First-principles data

* Si2AsP [Cm], sheet, 1 layer: PBE+D3(BJ) hole mass (harmonic mean over directions) 0.369 m_e
* Ag2Cu2OS [Cmm2, no. 35]: r2SCAN meta-GGA hole mass (harmonic mean over directions) 0.365 m_e, highest zone-centre vibration of the computed cell 605.2 cm⁻¹
* ordered HfS0.75Se1.25 [Cm, no. 8], sheet, 1 monolayer: PBE+D3(BJ) hole mass (harmonic mean over directions) 0.190 m_e
* CdGeBr6, sheet: DFT (PBE) (remark: doubtful) hole mass (harmonic mean over directions) 1.547 m_e
* ordered GaS0.25Se0.75 [Cm, no. 8]: r²SCAN+D3(BJ) hole mass (harmonic mean over directions) 0.362 m_e
* LiGaS2 [Pmn21]: DFT (PBEsol) hole mass (harmonic mean over directions) 1.035 m_e, shear modulus (Hill average) 17.50 GPa, Young's modulus (Hill average) 46.16 GPa
* beta-tritin tetranitride [P6_3/m, no. 176]: r2SCAN meta-GGA (remark: doubtful) hole mass (harmonic mean over directions) 2.594 m_e
* AlIn2Ga3P6 [Cm]: r2SCAN meta-GGA hole mass (harmonic mean over directions) 0.249 m_e, energy of mixing from InGaP2 and AlGaP2 in the Cm structure 1.342 meV/atom